{"compound": "H-terminated Si0.5Ge0.5(100)-(2×1) with one H per dimer atom", "system": "etch step (*Si)Ge(OH)3 + H2O(g) → *SiH + Ge(OH)4(g) (H2O breaking the last Ge-Si back bond; once the site has reacted with 2 H2O), at the Ge that starts bonded to O at 1.78, O at 1.79, O at 1.80 and Si at 2.39 Å, whose 2.39 Å bond breaks, 1.22 nm² cell", "method": "HSE06-D3(BJ)//r²SCAN+rVV10 with a CCSD(T) cluster correction", "remark": "not checked against measurements; one random arrangement of the alloy", "ΔE_ads prior to reaction (< 0 when bound) [eV]": -0.41}
{"compound": "adatom-reconstructed clean Ge(111)-2×2", "system": "reaction AsH2C(CH3)3(g) → AsHC(CH3)3* + H* (dissociative adsorption; AsHC(CH3)3 goes to the Ge rest atom and H to the Ge adatom) at an adatom and the nearest rest atom (bare Ge and bare Ge), 1.66 nm² cell", "method": "rev-vdW-DF2//r²SCAN+rVV10", "remark": "not checked against measurements", "adsorption energy of the reactant before it reacts (negative values mean binding) [eV]": -0.34, "energy change on going from the separated reactants to the product [eV]": -0.90}